DFT results

With r2SCAN+U, we obtain for tetragonal FrK2CrO4 in I-42m, tetragonal an electron DOS effective mass of 1.6 m₀, an effective density of states at the conduction band edge at 300 K of 4.9e+19 per cm³, an energy separation to the next conduction band of the same spin of 1.69 eV, a spin splitting between the conduction band edges of 0.86 eV, a m_h* of 4.8 m₀ and a density of states effective mass of holes of 6.1 m₀.